According to GGA-PBEsol, hcp Ru (11$\bar{2}$2)[1$\bar{1}$00] symmetric tilt grain boundary containing B (one impurity atom per 0.95 nm²) (remark: the same calculation in r2SCAN missed its lab check) has a segregation energy from an interstitial site in bulk Ru (negative if bound) (most stable site) of -1.62 eV. At the PBEsol on HSE06 geometries level, O on N's site next to a vacancy of Al in wurtzite AlN [P63mc] (charge 0, spin 1, about Cs symmetry, nucleus: N with 3 Al at 1.82 to 1.83 Å, 3.36 Å from the atom with the most spin) shows an isotropic ¹⁴N hyperfine coupling a of 9.35 MHz, an axial ¹⁴N hyperfine coupling b (A∥ = a + 2b) of 7.98 MHz, a quadrupole coupling eQVzz/h of ¹⁴N of 2.27 MHz and a net spin on the atom (in its Voronoi cell) of 0.356 electrons. According to CCSD(T)//ωB97X-D3(BJ), the abstraction reaction SiHCl$_{3}$ + SiCl$_{3}$ → SiHCl$_{2}$ + SiCl$_{4}$ in the gas phase has a reaction enthalpy at 298 K of 4.7 kJ/mol. At the r2SCAN+rVV10 level, the Ru interstitial in tungstenite (WS$_{2}$) [P6$_{3}$/mmc, no. 194] (remark: this charge state isn't settled) shows a distance from the Ru atom to its nearest neighbour, S (charge +1) of 2.24 Å and a distance from the Ru atom to its nearest neighbour, S (charge 0) of 2.21 Å. At the ωB97X-D3(BJ) level, gaseous COBr (name: bromooxocarbon) shows a Hirshfeld charge on the C atom of 0.14 e, a Hirshfeld charge on the O atom of -0.10 e, a Hirshfeld charge on the Br atom of -0.04 e, a Hirshfeld spin population on the C atom of 0.37, a Hirshfeld spin population on the O atom of 0.12 and a Hirshfeld spin population on the Br atom of 0.52. At the HSE06 level, F at the S position in rhombohedral MoS$_{2}$ (substitutional site 3a, coordination number 3 with Mo ligands, mean bond length at the site 2.40 Å) (remark: a charge may not be stable; this method missed its lab check) shows a lowest stable charge of -1 e. According to r²SCAN, the fcc copper (111) junction with a 4-atomic-plane rock-salt TaN(001) liner (lowest layer named first, shared in-plane supercell holding 5:3:5 surface cells, peak strain 2.8%, angle between close-packed rows across the lower interface 14°, across the upper 14°, metal on both sides oriented alike) (remark: an idealized interface) has a net Bader charge per area of the lower Cu of -3.3 e/nm², a net Bader charge per area of the TaN of 6.6 e/nm² and a net Bader charge per area of the upper Cu of -3.3 e/nm². At the scalar-relativistic r2SCAN level, the isolated neutral N–V diatomic system (pair potential normalized to the Coulomb repulsion of the bare nuclei, lowest electronic state obtained) (remark: not checked against measurements; r2SCAN's free V atom has a configuration that isn't the lowest in CCSD(T)) shows a screening function (0.7 Å apart) of 0.0333, a screening function (0.8 Å apart) of 0.0204, a screening function (0.9 Å apart) of 0.0119, a screening function (1 Å apart) of 0.00647, a screening function (1.1 Å apart) of 0.00280 and a screening function (1.2 Å apart) of 0.000260. At the DD-PBE0 on HSE06 geometries level, Al on Hf's site next to a vacancy of O in monoclinic HfO2 [P21/c] (charge +2, spin 1/2, on the O site with 3 Hf at a mean 2.08 Å, about C1 symmetry, nucleus: Al with 5 O at 1.85 to 1.91 Å, part of the defect, 1.86 Å from the atom with the most spin) shows a quadrupole coupling eQVzz/h of ²⁷Al of 5.63 MHz and a net spin on the atom (in its Voronoi cell) of -0.009 electrons. At the transition-state theory on HSE06-D3(BJ)//r2SCAN+rVV10 level, bis(ethylcyclopentadienyl)ruthenium adsorbed on a full inhibitor layer of trichloro(propyl)silane (bound by Si(nPr)Cl3 + H* → SiC3H7Cl2* + HCl; 2.6 per nm²), less one molecule per cell, on a-Si$_{3}$N$_{4}$ with 4.3 NH$_{2}$/nm² and 4.3 NH/nm² (at a gas pressure of 10 Pa, in a 1.16 nm² simulation cell) (remark: not checked against measurements; one patch of a glass that a learned potential made; the slab has a lower form; with estimated vibrations) shows a log10 of the equilibrium fractional coverage by the intact molecule, ignoring reactions (250 °C) of -7.5. According to r²SCAN, Ti_Sc substitution at the Σ5 (210)[001] STGB in Cu3Au-type Al$_{3}$Sc (areal solute density 0.89 atoms/nm²) (remark: not checked against measurements) has a segregation energy from the same sort of site in bulk Al3Sc (negative if bound) (most stable site) of -0.05 eV. According to r2SCAN+rVV10, a C atom (in C6H17N2OZr; bonded to 3 H and C; one of 2 alike) of the adsorbed product of the step O-Zr(NEtMe)3* + H2O → O-Zr(NEtMe)2(OH)* + HNEtMe (earlier: Zr(NEtMe)4 binds at O-H and loses NEtMe as HNEtMe) on non-crystalline InGaZnO$_{4}$ carrying 6.9 OH per nm² of surface (surface coverage 0.86 nm⁻²) (remark: one small patch, and a learned potential made the glass; the surface is metastable, as it has a lower form; the product may have lower forms) has a bond length C-H of 1.09 Å, a bond length C-C of 1.52 Å and a height above the adsorbate-free surface's top heavy atom of 2.0 Å. At the scalar-relativistic MP2 level, the isolated neutral Fe–Sr diatomic system (lowest state identified, spin-unrestricted SCF) (remark: unlike r2SCAN's) shows a net number of unpaired spins (0.45 Å apart) of 2, a net number of unpaired spins (0.5 Å apart) of 0.00 and a net number of unpaired spins (2.2 Å apart) of 0.00. According to r2SCAN on HSE06 geometries, the As-H pair (As$_\text{Si}$–H$_\text{i}$) in quartz (SiO$_{2}$) [P3$_{2}$21, no. 154] (charge +1, spin 1/2, about C1 symmetry, nucleus: O with 1 H at 0.99 Å, 1 Si at 1.68 Å and 1 As at 2.20 Å, 2.2 Å from the atom with the most spin) (remark: this charge is never the stable one; in a test radical the isotropic part was over 25% off the all-electron value) has an isotropic ¹⁷O hyperfine coupling a of -176 MHz and an axial ¹⁷O hyperfine coupling b (A∥ = a + 2b) of -31.7 MHz. At the transition-state theory on rev-vdW-DF2//r2SCAN+rVV10 level, the reaction Sb(CH3)3(g) → Sb(CH3)2* + CH3* (dissociative adsorption; Sb(CH3)2 goes to the In atom and CH3 to the P atom) at the two atoms of one dimer (bare In and bare P) on clean (2×4)-reconstructed (001) surface of InP with mixed dimers (A = 2.77 nm² per surface cell) (remark: r2SCAN+rVV10 missed its lab check on barriers) shows a log10 of the rate of crossing the barrier in s⁻¹ (from the gas at 1 Torr, per free site, 400 °C) of -10.6, a log10 of the rate of crossing the barrier in s⁻¹ (from the gas at 1 Torr, per free site, 550 °C) of -8.3, a log10 of the rate of crossing the barrier in s⁻¹ (from the gas at 1 Torr, per free site, 700 °C) of -6.7, a log10 of the rate constant of crossing the barrier in s⁻¹ (from the adsorbed state, 400 °C) of -3.6, a log10 of the rate constant of crossing the barrier in s⁻¹ (from the adsorbed state, 550 °C) of -0.6 and a log10 of the rate constant of crossing the barrier in s⁻¹ (from the adsorbed state, 700 °C) of 1.5. According to r²SCAN, Li/Ga co-doped zinc-blende ZnO (8.33% Li and 8.33% Ga, as fractions of cation sites) (σ = 0, single SQS configuration, Zn$_{40}$Li$_{4}$Ga$_{4}$O$_{48}$) (remark: not checked against measurements) has an energy relative to the wurtzite phase of 1.2 meV per formula unit. At the RPBE//r2SCAN+rVV10 level, the removal of one surface atom as Ag(g) on bare Ag(100) (1.33 nm² cell) (remark: not checked against measurements; an upper bound) shows a removal energy (at the easiest site found, with any ligands taken from the surface) of 2.36 eV. According to HSE06, the Al-H pair (Al$_\text{Si}$–H$_\text{i}$) in 4H-SiC [P6$_{3}$mc, no. 186] (4H polytype, charge -1, spin 1/2, on the quasi-cubic site of Si, about Cs symmetry, nucleus: C with 4 Si at 1.88 to 1.91 Å, 2.3 Å from the atom with the most spin) (remark: this charge is never the stable one) has an isotropic ¹³C hyperfine coupling a of 17.5 MHz, an axial ¹³C hyperfine coupling b (A∥ = a + 2b) of 3.84 MHz, a net spin on the atom (in its Voronoi cell) of 0.034 electrons, a net s spin on the atom (in its PAW sphere) of 0.003 electrons and a net p spin on the atom (in its PAW sphere) of 0.017 electrons. According to HSE06, Zn at the Si position in zinc-blende SiGe (alloy with ordered site occupancies, energetically preferred defect structure taken separately for each charge) (remark: not checked against measurements) has a relaxation volume (charge 0) of 4.2 Å³, a slope of the formation energy with tensile biaxial strain in the (001) plane (charge 0) of -29 meV/%, a slope of the formation energy with tensile strain under uniaxial stress along [110] (charge 0, minimum over orientations) of -40 meV/% and a slope of the formation energy with tensile strain under uniaxial stress along [110] (charge 0, maximum over orientations) of 13 meV/%. According to RPBE, a 3-atom Pt cluster on TiN(111) terminated by a complete F layer at the positions of the next N layer (lowest-energy structure found, surface reactions included) (remark: the same calculation in r2SCAN+rVV10 missed its lab check; may include a change of the surface itself; it reacts with the surface, and a lower structure may well be missing; an idealized termination) has a binding energy per atom against isolated adatoms (positive if bound) of 1.49 eV, an energy per atom relative to the bulk metal of 0.94 eV and a binding energy per atom against free atoms (positive if bound) of 3.89 eV. At the HSE06 level, W at the Zr position in monoclinic ZrO$_{2}$ (spin magnetic moments of 0 and 1 μB in charge states +2 and +1, respectively) (remark: the host also self-traps holes; such barriers missed their lab check, and real ones can be far lower) shows a classical capture barrier from the configuration-coordinate curves (hole capture at charge +1) of 1.38 eV and a Marcus capture barrier (hole capture at charge +1) of 1.15 eV. According to BEEF-vdW on rescaled rev-vdW-DF2 geometries, substitutional C at a site 2.5 Å below the Mo(111) surface (relaxed C position: off-site) (remark: the same calculation in rev-vdW-DF2 missed its lab check on pure metals; metastable, as a structure with a displaced host atom lies over 1 eV lower) has a substitution energy (C taken from gaseous CH4 minus 2 H2, Mo returned to solid Mo) of 3.63 eV and a segregation energy (from the like site 5.2 Å deep, negative if this site is favored) of -0.37 eV. At the r2SCAN+rVV10//rev-vdW-DF2 level, Rh$_{2}$Si(111) [Pnma, no. 62] (outer planes as cut: Rh/Rh/Si/Si at depths of 0.0/0.2/0.8/1.0 Å, axes: 5.5 × 3.9 × 7.4 Å) (remark: not checked against measurements) shows a surface energy (at mid-range chemical potentials) of 2.55 J/m2. At the r2SCAN+rVV10 level, the etch step (*Si)SiCl3 + HF(g) + H2O(g) → *SiH + H2O(g) + SiCl3F(g) (HF breaking the last Si-Si back bond, with H2O as the proton's relay) on H-terminated Si(111) with one H per top-layer Si atom (surface area of 1.15 nm² per cell) (remark: this method missed its lab check on barriers; a higher saddle may lie on the way; the saddle covers only a later part of the step) shows an activation barrier (from the adsorbed state) of 1.85 eV and a transition-state energy (relative to the separated reactants) of 1.06 eV. At the r2SCAN+rVV10 level, wurtzite GaN with Y on 8.33% of the cation sites ((0001) film at +3% biaxial strain, one quasi-random Ga44Y4N48 cell, single domain) (remark: not checked against measurements) shows an elastic constant C11 of 278 GPa, an elastic constant C12 of 98 GPa, an elastic constant C13 of 93 GPa, an elastic constant C33 of 289 GPa and an elastic constant C44 of 93 GPa. At the scalar-relativistic r2SCAN level, the isolated neutral Ti–Sb diatomic system (lowest state identified, spin-unrestricted SCF) shows an expectation value of S² (1.2 Å apart) of 3.80, an expectation value of S² (1.3 Å apart) of 3.79, an expectation value of S² (1.4 Å apart) of 3.79, an expectation value of S² (1.5 Å apart) of 3.77, an expectation value of S² (1.6 Å apart) of 3.78 and an expectation value of S² (1.8 Å apart) of 3.79. According to PBE0-D3(BJ), gaseous GaMe2Br has a dipole moment of 2.93 D, a HOMO energy of -7.56 eV, a calculated HOMO-LUMO gap of 6.58 eV, a zero-point energy of 190.2 kJ/mol, a standard entropy at 298 K of 367 J/(mol K) and a harmonic wavenumber of the strongest infrared band of 785 cm-1. At the r2SCAN+rVV10 level, EtNH2 adsorbed on fluorinated α-Al2O3(0001), with 15.3 bridging F per nm² (adsorbed as the whole molecule, 0.73 per square nanometre) shows a deformation energy of the surface of 0.05 eV, a deformation energy of the adsorbate of 0.00 eV, an interaction energy of the deformed adsorbate and surface of -0.37 eV and a nonlocal dispersion term of the adsorption energy of -0.19 eV. At the HSE06 level, the vacancy-H pair (Vac$_\text{B}$–H$_\text{i}$) in h-BN (at the measured lattice, charge 0, spin 1, about C2v symmetry, nucleus: B with 3 N at 1.44 to 1.45 Å, 3.7 Å from the atom with the most spin, mean of 2 alike) (remark: in a test radical the isotropic part was over 25% off the all-electron value) shows an isotropic ¹¹B hyperfine coupling a of 4.66 MHz and an axial ¹¹B hyperfine coupling b (A∥ = a + 2b) of 0.78 MHz. According to optB88-vdW//rev-vdW-DF2, the reaction CH2CHCHO* + O* → CH2CHCO* + OH* on Rh(111) (remark: not checked against measurements) has a reaction energy (each species adsorbed separately) of 0.09 eV. According to r2SCAN+rVV10, one Bi atom on free-standing monolayer 1H-WSe2 with O in place of one Se of the upper face (remark: not checked against measurements; assumes that the spin changes freely) has a barrier to pass through the sheet from where it lands (from above) of 6.29 eV and a barrier to pass through the sheet from where it lands (from below) of 6.13 eV. At the ωB97M-V/SMD//B3LYP-D4 level, the reaction of CH$_{3}$C(O)OOH with SiH$_{2}$F$_{2}$ in water to give CH$_{3}$COOH and SiHF$_{2}$(OH) (un-ionized molecules at 1 M in pure water, without explicit solvation) (remark: checked against only a few measurements) shows a Gibbs energy of reaction at 25 °C of -457.2 kJ/mol and an electronic energy of reaction of -464.9 kJ/mol.